Simulation summary

| compound | space group | case | method | remark | result |
|---|---|---|---|---|---|
| gas-phase dissociative electron attachment e⁻ + S(OH)(OEt) → S(OH) + OEt⁻ | - | - | CCSD(T)//ωB97X-D3(BJ) | not checked against measurements | thermodynamic threshold (T = 0 K) 1.12 eV |
| amorphous InGaZnO4 of low density (5.24 g/cm³) | - | Ga atom (bonded to 4 O at 1.79 to 1.87 Å), defect-free, quenched sample 2 | HSE06 on r²SCAN geometries | such values missed their lab check; a learned potential made the glass | ⁷¹Ga quadrupole coupling constant (C_Q) -20.6 MHz |
| initially bare Mo(110), after adsorbing 28.6 F per nm² | - | reaction HF(g) → F(surface) + 1/2 H2(g), 0.84 nm² cell | RPBE//r²SCAN+rVV10 | r2SCAN+rVV10 missed its lab check; a rebuilt layer, which a real surface needn't reach | integral reaction energy at this coverage, averaged from zero coverage -0.37 eV |
| CH<sub>2</sub>C(N)CH<sub>2</sub>O* + O* → CH<sub>2</sub>C(N)CHO* + OH* step on the (111) surface of Cu | - | - | r²SCAN+rVV10//rev-vdW-DF2 | the same calculation in rev-vdW-DF2 missed its lab check | barrier height from the separately adsorbed reactants 1.23 eV |
| bare Si(100) p(2×2) surface with tilted dimers | - | reacted Si2Cl6 (split into Cl5Si2 (on Si) and Cl (on Si)), surface coverage 0.85 nm⁻² | r²SCAN on r²SCAN+rVV10 geometries | other products may be lower | adsorbate-induced vacuum level shift relative to the adsorbate-free surface -0.03 eV |
| Se-substitutional Sb in freestanding ML 1T-PtSe<sub>2</sub> | - | - | HSE06 | a charge is only barely stable | stable charge state at midgap Fermi level -1 e; q<sub>max</sub> (stable charge states) 1 e; smallest stable q (signed) -1 e |
| cubic yttrium sesquioxide | #206 | interstitial H (H<sub>i</sub>), charge 0, spin 1/2, about C3 symmetry, nucleus: Y with 6 O at 2.25 to 2.33 Å, 4.2 Å from the atom with the most spin, mean of 3 alike | HSE06 | this charge is never the stable one | Voronoi spin population of the atom 0.000 electrons |
| AlMe2Cl adsorbed on hydroxylated monoclinic ZrO2(-111), with 4.5 bridging OH per nm² | - | adsorbed as the whole molecule, 0.75 per square nanometre | rev-vdW-DF2//r²SCAN+rVV10 | not checked against measurements; partly dissociated, with a bond stretched by over 18%; a bond of the surface opens | adsorption energy relative to half a free dimethylaluminum chloride molecule, [AlMe2Cl]2 -1.77 eV |